HSE06 ΔSCF on r²SCAN+rVV10 geometries run on hydroxylated (-111) surface of monoclinic HfO2 with 2.3 terminal and 2.3 bridging OH groups per nm², C atom (in C2H6In; bonded to 3 H and In; one of 2 alike) of the adsorbed product of the step O-H* + InMe3 → O-InMe2* + CH4, at a coverage of 0.76/nm² (remark: not checked against measurements; the product may have lower forms) finished: core-level C 1s binding-energy shift (relative to C bonded to 3 H and In in gaseous InMe3) = -0.47 eV
PBEsol run on hydroxylated α-cristobalite SiO2(101) (single silanols, 4.9 OH/nm²), band of the Si-O stretch of O bonded to Hf and Si (one mode per cell) at the reacting site after the step Hf-O-H* + GaMe3 → Hf-O-GaMe2* + CH4 (earlier: HfCl4 binds at O-H and loses Cl as HCl, then H2O replaces the grafted group's Cl with OH, releasing HCl (three times)), A_cell = 1.6 nm² (remark: not checked against measurements; the product may have lower forms; rough, from few k-points) finished: infrared intensity (per cell, summed over both in-plane directions) = 120 km/mol
r2SCAN run on ordered In0.5Al0.5P (P-4m2), H_P finished: unpaired electrons (charge +2) = 0.0, unpaired electrons (charge 0) = 0.0, unpaired electrons (charge -1) = 1, unpaired electrons (charge -2) = 0.0, local moment on the H atom (charge -1, in its PAW sphere) = -0.01 μB
r2SCAN run on rhenium (P63/mmc), pure shear stress on the (0001) plane in the [1-100] direction (remark: in r2SCAN the structure is unstable, or nearly so, even before it's strained) finished: distance between the Re-Re neighbours that the load stretches most (at 7.9% shear strain) = 2.962 Å, distance between the Re-Re neighbours that the load stretches most (at 8.4% shear strain) = 2.981 Å, distance between the Re-Re neighbours that the load stretches most (at 8.8% shear strain) = 2.995 Å, distance between the Re-Re neighbours that the load stretches most (at 9.2% shear strain) = 3.012 Å, distance between the Re-Re neighbours that the load stretches most (at 9.6% shear strain) = 3.031 Å, distance between the Re-Re neighbours that the load stretches most (at 10.5% shear strain) = 3.066 Å